Simulation summary

[MACE-MPA-0 (machine-learned potential)] Cu5ZnO8 in F-43m, neutral Cu vacancy (4-fold site), 28-atom cell, from the pure elements: formation energy = 2.53 eV
[PBEsol] CuZnF5 in No. 15, neutral Vac(F) defect (site 1 of 3), 28-atom cell, from the pure elements (remark: not the ground state): formation energy = 1.28 eV
[PET-OMat-S (machine-learned potential)] Be2Zn3S3Se2 in No. 160, neutral Vac(Be) defect (next to 3 S and 1 Se), 40-atom cell, from the pure elements: formation energy = 3.36 eV
[PBEsol] Cd5ZnS5Te in No. 156, neutral Vac(Cd) defect (site 5 of 5), 36-atom cell, from the pure elements: formation energy = 1.34 eV